DFT results

DFT (r2SCAN) run on an O vacancy with added N near the interface of amorphous HfO2 on amorphous InGa3Zn2O8, 1.4 Å into the amorphous InGa3Zn2O8 from interface 1 (remark: one site in one model; one charge is only metastable; the glass itself may hold the carrier; the defect moves or rebonds away from this site; a nearby site is lower; a lower state of another sort isn't counted; includes a wider rearrangement of the stack; an unsure charge correction; the same calculation in HSE06 missed its lab check) finished: (+3/+2) charge transition level above the a-InGa3Zn2O8 VBM = 1.91 eV
HISS run on near-interface N_O in an a-Al2O3/a-InGa3Zn2O8 stack, mixed Al/Ga/Zn coordination (1/1/1), 0.2 Å inside a-InGa3Zn2O8 from interface 1 (remark: one site in one model; the glass itself may hold the carrier; the same calculation in HSE06 missed its lab check) finished: (0/-1) charge transition level above the a-InGa3Zn2O8 VBM = 3.19 eV